NbRu(111) covered by Cu₃Sn(001) by r2SCAN+rVV10 → work of separation 3.29 J/m², shortest distance across 2.47 Å, contact potential 0.262 eV
FeAs₂(001) covered by TiSe₂(0001) by r2SCAN+rVV10 (remark: this method failed a lab check: work of separation) → work of separation 0.982 J/m²